| Compound | Symmetry | Case | Theory | Result |
|---|---|---|---|---|
| Nd4Si2O7S3 | I41/amd | - | DFT (r2SCAN) | area fraction of {001} facets in the Wulff shape 15 % |
| BaNiO2 | Cmcm | carriers: electrons | HSE06 with spin-orbit coupling where it matters, over all directions | electron effective mass m* 0.74 m₀ |
| WTe3O12 | P-1 | - | an optimally tuned hybrid with spin-orbit coupling | calculated E_gap 4.2 eV |
| CoNi2 | P-3m1 | - | DFT (r2SCAN) | magnetic moment 1.1 μB per atom |
| BaRh4Ir4Ga6Bi2 | P4/mmm | - | DFT (r2SCAN) | density ρ 11.99 g cm⁻³; energy above the lowest-energy combination of other phases 53 meV per atom; cohesive energy 4.88 eV/atom; D(EF) 0.23 per eV per atom |
| BaCaSiO4 | P212121 | - | DFT (r2SCAN) | ΔEf -3.3 eV/atom |
| W7Mn2Pt3 | P4/mmm | - | DFT (r2SCAN) | maximum local magnetic moment 3.96 μB; spontaneous magnetization 0.00 T; modulus of the electron spin polarization P(EF) 0.00 %; magnetic energy difference ΔE = E_other − EFM (lowest-energy other order) -62 meV per magnetic atom |
| Sr7Si21N32 | Pm | - | DFT (r2SCAN) | ΔEf -1.3 eV/atom |
| ThCoGe2 (105) surface | Immm | - | DFT (r2SCAN) | H2 adsorption energy ΔE_ads in the molecular state from r2SCAN -0.36 eV |
| Sn9Sb6OSe2 (0001) surface | P31m | - | DFT (r2SCAN) | specific surface energy 0.1 J/m² |
| WCoP (210) surface | Pnma | non-spin-polarized | DFT (r2SCAN) | WF 4.6 eV |
| CuMg14AlO16 | Pmmm | - | DFT (r2SCAN) | incompressibility 168 GPa |